{"compound": "Sr2MgB2S6", "space_group": "C2/m", "method": "optB88-vdW", "remark": "doubtful: it includes the strain energy of another functional's geometry", "ΔH_f [eV per atom]": -1.43}
{"compound": "ordered Cd₀.₅Zn₀.₅I₁.₅Br₀.₅", "space_group": "P1, no. 1", "method": "rVV10", "density [g cm⁻³]": 4.668, "mean NN distance [angstrom]": 2.619, "a-axis length [angstrom]": 5.678, "unit-cell edge length b [angstrom]": 6.859, "length of lattice vector c [angstrom]": 7.265, "mean Cd-site bond distance (CN = 4) [angstrom]": 2.809}